scalar-relativistic r2SCAN run on neutral H atom interacting with a neutral Al atom in vacuum, lowest electronic state found, relative to the separate atoms (remark: not checked against measurements) finished: two-body interaction energy at 0.25 Å separation = 216.4 eV, two-body interaction energy at 0.3 Å separation = 149.1 eV, two-body interaction energy at 0.35 Å separation = 108.4 eV, two-body interaction energy at 0.4 Å separation = 82.28 eV, two-body interaction energy at 0.45 Å separation = 64.40 eV, two-body interaction energy at 0.5 Å separation = 51.37 eV
scalar-relativistic r2SCAN run on neutral Se atom interacting with a neutral Ta atom in vacuum, lowest electronic state found, relative to the separate atoms (remark: not checked against measurements; lacks spin-orbit coupling, which matters here) finished: two-body interaction energy at 1 Å separation = 192.5 eV, two-body interaction energy at 1.1 Å separation = 122.5 eV, two-body interaction energy at 1.2 Å separation = 78.90 eV, two-body interaction energy at 1.3 Å separation = 50.13 eV, two-body interaction energy at 1.4 Å separation = 31.00 eV, two-body interaction energy at 1.5 Å separation = 18.03 eV